1. monoclinic GaAl3O4 (C2, monoclinic), (001) biaxial strain, ε = -2%: HSE12 strong optical absorption onset E_onset at 10 μm⁻¹ 3.796 eV, 589 nm reflectivity 11.29 %, refractive index at a wavelength of 589 nm 2.012, optical constant k at λ = 589 nm 0.000, refractive index at a wavelength of 193 nm 2.147, optical constant k at λ = 193 nm 0.687
2. orthorhombic InPd2Sr (Pmma, orthorhombic), (001)-plane biaxial strain: +2%, cell clamped out of plane: DFT (r2SCAN) mean nearest-neighbour (NN) spacing 2.805 Å, shortest Pd nearest-neighbour distance 2.691 Å, longest Pd–X distance (X = first-shell neighbor) 3.502 Å
3. rhombohedral GeSi8C (R3m, rhombohedral): PET-OMAD-S (machine-learned potential) bulk modulus 95 GPa
4. hexagonal GaTa2Ge (P63/mmc, hexagonal): hybrid DFT (HSE06) average DOS within approximately ±0.2 eV of the Fermi level 0.453 states/eV per atom
5. NaAgIn2Se4 (Fmm2): DFT (PBEsol) energy relative to the ordered I-4 structure 13.26 meV atom⁻¹
6. tetragonal SnCdAu2S4 (I-42m, tetragonal): SevenNet-0 (machine-learned potential) (remark: doubtful: it relaxed to a cell whose proportions differ from the given one's by over 8%) formation energy from the elements -0.22 eV per atom
7. orthorhombic GaAl4NP4 (Imm2, orthorhombic), -1% [001] uniaxial strain: DFT-LDA average electron effective mass 0.20 m_0
8. trigonal BiPd2Te3 (P-3m1, trigonal): DFT (PBEsol) formation energy from the elements -0.34 eV per atom
9. MnCoPtAu6 (Cm): hybrid DFT (HSE06) computed bandgap energy 0.00 eV
10. hexagonal SnTi2 (P63/mmc, hexagonal), (10-10) biaxial strain, ε = -1.2%: PET-OMat-S (machine-learned potential) strain energy E_s 3.471 meV atom⁻¹, mean in-plane stress σ_∥ (positive = tensile) -2.568 GPa
11. orthorhombic NbTaY2O8 (Pnc2, orthorhombic), under 12 GPa pressure: DFT (r2SCAN) atomic volume 12.1 Å^3/atom
12. monoclinic PbSi4C5 (Cm, monoclinic): TPSS (remark: doubtful: it includes the strain energy of another functional's geometry) formation energy from the elements 0.08 eV per atom
13. trigonal V2TiSrO8 (P-3, trigonal), using the SrGeV2O8 cell parameters: PBEsol+DMFT maximum long-time d-shell magnetic moment in the paramagnetic phase 0.050 μB, instantaneous d-shell moment (maximum over sites) 1.474 μB
14. orthorhombic PtNiMo2 (Pmm2, orthorhombic), under 2 GPa pressure: PBEsol+DMFT computed bandgap energy 0.00 eV
15. hexagonal HgF (P63mc, hexagonal): r2SCAN+D4 (remark: doubtful: it includes the strain energy of another functional's geometry) formation energy from the elements -1.01 eV per atom [observed: HgF (tetragonal, I4/mmm): formation enthalpy -242.7 kJ/mol (298 K)]
16. orthorhombic Au5Cr3 (Cmmm, orthorhombic): vdW-DF2 (remark: not the ground state) computed bandgap energy 0.00 eV
17. orthorhombic NbTi3SiC2 (Cmcm, orthorhombic): r2SCAN+SOC formation energy from the elements -0.89 eV per atom
18. cubic CdCoMn2 (F-43m, cubic): MVS (remark: not the ground state) average DOS within approximately ±0.2 eV of the Fermi level 0.965 states/eV per atom, ⟨v_F⟩ 2.996 10⁵ m/s, spin polarization around the Fermi energy -66.14 %, largest on-site spin moment 3.622 μB
19. tetragonal ZnAu3Y4 (P4/mmm, tetragonal), (001) biaxial strain, ε = -2%: r2SCAN+SOC atomic volume 22.4 Å^3/atom
20. scheelite SrWO4 (I41/a), -3% uniaxial strain along [110]: AK13 (remark: doubtful) average electron effective mass 4.33 m_0
21. rhombohedral V3HfO6 (R-3, rhombohedral), (0001) biaxial strain, ε = -1.6%: DFT (r2SCAN) atomic volume 11.6 Å^3/atom
22. Co4Cu3 (I4/mmm): DFT (PBEsol) polycrystalline shear wave velocity 2.973 km s⁻¹, Debye temperature Θ_D from the average sound velocity 448.1 K
23. LaYCu2O4 (P-3m1): GAM atomic volume 17.5 Å^3/atom
24. 1T-TaS2, -1.5% [11-20] uniaxial strain: r2SCAN+D3(BJ) length of lattice vector a 3.361 Å, c-axis lattice parameter 5.937 Å, crystallographic density D_x 7.073 g cm⁻³, mean nearest-neighbour (NN) spacing 2.459 Å, shortest S nearest-neighbour distance 2.459 Å, longest S–X distance (X = first-shell neighbor) 2.466 Å [observed: unstrained TaS2 (1T, P-3m1): a = 3.35, c = 5.9 Å; unstrained TaS2 (1s, P-3m1): density 7.1 g/cm³ (pycnometry)]